Calculations on an In dopant on a Ga site in Y2Rh3GaGe4 (space group P-4m2, tetragonal) (1/4 substitution) with r²SCAN yield an energy of substitution of 0.33 eV.
Calculations on the (10-10) surface plane of In3PAs2 (space group P-3m1, trigonal) (slab thickness = 10.2 Å) with HISS (remark: doubtful) yield an electronic density of states near the Fermi level (within about 0.2 eV) of 0.391 states/eV per atom.
With PET-OMAD-S (machine-learned potential), we obtain for a neutral La-on-Pt antisite defect (4-fold site) in La2Pt3InGe4 (space group P-4m2, tetragonal) (relative to the pure elements, supercell of 30 atoms) (remark: doubtful: the cell, or its vacuum, may be too small for this result) a defect formation energy of 1.47 eV.
Calculations on the (010) surface plane of CuSnBiTe3 (space group P21/m, monoclinic) (slab thickness = 8.5 Å) with HSE yield a computed E_gap of 1.51 eV.
With GGA-PBEsol, we obtain for a neutral Al vacancy defect in Mn2FeAl (space group F-43m, cubic) (32 atoms per supercell) (remark: doubtful) an electronic density of states near the Fermi level (within about 0.4 eV) of 1.005 states/eV per atom and a spin polarisation of the electronic states near the Fermi level of 29.74 %.
With r²SCAN, we obtain for a Fe dopant on a Co site (site 1 of 2) in C14 Laves phase NbCo2 (1/24 substitution) an electronic density of states near the Fermi level (within about 0.4 eV) of 1.141 states/eV per atom, a spin polarisation of the electronic states near the Fermi level of -19.71 %, a total spin magnetic moment of the cell of 46.7 μ_B and a maximum local spin moment of 2.813 μ_B.
With WC, we obtain for the (010) surface plane of Ti3S (space group Cmcm, orthorhombic) (slab thickness = 9.2 Å) (remark: doubtful: it includes the strain energy of another functional's geometry) a surface energy σ of 2.33 J/m^2.
Calculations on a neutral Sc vacancy defect (next to 2 Ge, 3 S and 1 Sc) in Sc4GeS2 (space group P21/m, monoclinic) (relative to the pure elements, supercell of 28 atoms) with PET-OMat-S (machine-learned potential) yield a defect formation energy of 1.99 eV.
With GGA-PBEsol, we obtain for an Au dopant on a W site in WO3 (space group P-421m, tetragonal) (12.5% Au doping) (remark: doubtful: the moment doesn't fit the electron count, so bands are partly filled on this k-mesh) a computed largest gap near EF of 0.318 eV and a computed HOMO-LUMO energy gap ΔEHL of 0.000 eV. Experimentally, undoped WO3 (monoclinic) has a band gap of 2.6 eV (approximate value).
With PET-OMat-S (machine-learned potential), we obtain for ordered Hf0.5Ti0.5Te2 (space group P2/m, monoclinic) (remark: doubtful: it includes the strain energy of another functional's geometry) an E_f of -0.75 eV/atom.
Calculations on a neutral Ga-on-Cu antisite defect in CuGaSi2O6 (space group R3, rhombohedral) (relative to the pure elements, supercell of 40 atoms) with GGA-PBEsol yield a defect formation energy of 1.41 eV.
Calculations on Br substituting for S (site 3 of 4) in Sn5S8Se2 (space group P-3m1) (1 in 24) with rVV10 (remark: doubtful) yield a total spin magnetic moment of the cell of 0.209 μ_B and a maximum local spin moment of 0.019 μ_B.
Calculations on the (10-10) surface of Sc3MnAl3Si2 (space group P-62m) (17.1 Å film) with r²SCAN (remark: not the ground state) yield a work function of 3.34 eV.
Calculations on a Fe dopant on a Ru site in RuAgF6 (space group P-31c, trigonal) (1/6 substitution) with r²SCAN yield a cell length a of 5.166 Å, a unit cell dimension c of 10.04 Å, an avg. dopant–NN distance (6 neighbors) of 1.805 Å and a ΔV/V (per-atom volumes) of -1.319 %.
Calculations on LaPb (space group I41/amd, tetragonal) with r²SCAN yield an electronic density of states near the Fermi level (within about 0.2 eV) of 0.644 states/eV per atom and a Fermi velocity averaged over the Fermi surface of 5.037 10⁵ m/s.
Calculations on Sc substituting for Mg (site 1 of 2) in Mg2SiO4 (space group P-3m1) (1 in 8) with GGA-PBEsol yield a total spin magnetic moment of the cell of 0.908 μ_B and a maximum local spin moment of 0.546 μ_B.